DFT results

- Ce₃AlS₆ [Cmc2₁]: r²SCAN opposite-spin valence band edge below the VBM 1.54 eV, energy separation between the spin-up and spin-down conduction band minima 0.40 eV
- C₅H₁₈CeClO₁₀ [P1̄]: r²SCAN+rVV10 opposite-spin valence band edge below the VBM 3.02 eV, energy separation between the spin-up and spin-down conduction band minima 0.78 eV
- double perovskite Y₂CoMnO₆: r²SCAN+U opposite-spin valence band edge below the VBM 0.02 eV, energy separation between the spin-up and spin-down conduction band minima 0.88 eV
- KSrMoCl6 [P-31c]: r²SCAN+U+rVV10 opposite-spin valence band edge below the VBM 0.95 eV, energy separation between the spin-up and spin-down conduction band minima 0.40 eV
- Dy2CuGe4O12 [P-1]: r²SCAN+U opposite-spin valence band edge below the VBM 0.17 eV, energy separation between the spin-up and spin-down conduction band minima 1.11 eV
- Na2CePuBr8 [P2/m]: r²SCAN+U opposite-spin valence band edge below the VBM 1.12 eV, energy separation between the spin-up and spin-down conduction band minima 1.33 eV
- Mn₃Cr₃Nb₂O₁₆ [P1]: r²SCAN+U opposite-spin valence band edge below the VBM 1.33 eV, energy separation between the spin-up and spin-down conduction band minima 1.52 eV
- C₁₂H₁₆Br₂CuN₈ [C2/c]: r²SCAN+rVV10 opposite-spin valence band edge below the VBM 0.42 eV, energy separation between the spin-up and spin-down conduction band minima 2.18 eV